DFT results

compound & space group & functional & remark & calculated blueshift of the absorption onset from the bandgap [eV] & E$_{onset}$ (direct absorption, α = 10/μm) [eV] & direct optical absorption coefficient α at λ = 589 nm [per μm] & photovoltaic efficiency limit of a 0.5 μm film from direct optical transitions [%] \\
\hline
SmCuOTe & P4/nmm, #129 & r²SCAN shifted to the HSE06 gap & 4f levels left out & 0.59 & 3.19 & 0.00 & 5.7 \\
SrRu$_{2}$O$_{6}$ & P$\bar{3}$1m, #162 & r²SCAN shifted to the HSE06 gap & - & 0.13 & 2.72 & 0.00 & 12.1 \\
CoSeCl & P3m1 & r²SCAN+rVV10 shifted to the HSE06 gap & - & 0.51 & 2.97 & 0.00 & 4.5 \\
Y$_{2}$Te$_{2}$Se & Ibam, #72 & r²SCAN+rVV10 shifted to the HSE06 gap & - & 1.10 & 2.63 & 2.7 & 3.9 \\
CrV3O8 & Cm & r²SCAN+U shifted to the HSE06 gap & - & 0.04 & 0.75 & 11 & 22.6 \\
Rb$_{3}$CmO$_{4}$ & P2/c, #13 & r²SCAN shifted to the HSE06 gap & - & 0.04 & 3.05 & 3.1 & 26.2 \\
Li$_{4}$PdIrO$_{6}$ & C2, #5 & r²SCAN shifted to the HSE06 gap & - & 0.00 & 1.68 & 1.1 & 27.2 \\
RaAcAgS3 & C2/m & r²SCAN+rVV10 shifted to the HSE06 gap & - & 0.15 & 3.51 & 0.00 & 14.2 \\